DFT results

Crystal; Symmetry; Method; Result
NaCl·2H2O; P21/c; r²SCAN+rVV10; "average QTAIM charge of Na 0.89 e; average QTAIM charge of O -1.25 e; average QTAIM charge of H 0.60 e; average QTAIM charge of Cl -0.79 e"
TiMnAl; Amm2; r2SCAN meta-GGA; "average QTAIM charge of Ti 1.13 e; average QTAIM charge of Mn -1.09 e; average QTAIM charge of Al -0.04 e"
NpO7Pa2; #166; r2SCAN meta-GGA; "average QTAIM charge of Pa 3.01 e; average QTAIM charge of Np 2.55 e; average QTAIM charge of O -1.22 e"
K3(S2O7)(HSO4); P21/c; r2SCAN meta-GGA; "average QTAIM charge of K 0.91 e; average QTAIM charge of H 0.68 e; average QTAIM charge of S 4.00 e; average QTAIM charge of O -1.40 e"
As2Ge2Sr; #105; r²SCAN+rVV10; "average QTAIM charge of Sr 1.48 e; average QTAIM charge of Ge 0.22 e; average QTAIM charge of As -0.96 e"
N4Sc4Zr; #87; r2SCAN meta-GGA; "average QTAIM charge of Sc 1.71 e; average QTAIM charge of Zr 1.02 e; average QTAIM charge of N -1.96 e"
BaCaS2; #194; r²SCAN+rVV10; "average QTAIM charge of Ba 1.42 e; average QTAIM charge of Ca 1.53 e; average QTAIM charge of S -1.48 e"
Au3Zr2; #129; r2SCAN meta-GGA; "average QTAIM charge of Zr 1.47 e; average QTAIM charge of Au -0.95 e"